Simulation summary

HSE06@PBE gives a SnPbSTe(11-20) slab (space group R3m, rhombohedral) (6.6 Å film) a calculated Eg^dir of 1.075 eV.
BLYP gives a BC8 germanium(110) slab (9.8 Å film, hydrogen-capped) (remark: doubtful) an electron work function of 4.12 eV.
GGA-PBE predicts that the (010) surface of Ga2Al3P3As2 (space group Cm) (3.9 Å film) (remark: doubtful: it includes the strain energy of another functional's geometry) has an E_surf of 0.63 J/m².
HSE06@PBE predicts that the (100) surface of BaTa2O6 (space group Pbam) (6.1 Å film) has an electron affinity of 2.09 eV.